First-principles data

We ran GGA-PBE on monoclinic ordered PbS$_{0.8}$Se$_{0.2}$ in C2/m and found that its ΔH$_{f}$ is -0.6 eV atom⁻¹.
We ran r²SCAN on orthorhombic ordered In$_{0.25}$Ga$_{0.75}$Sb in Amm2 and found that its ΔH$_{f}$ is -0.2 eV atom⁻¹.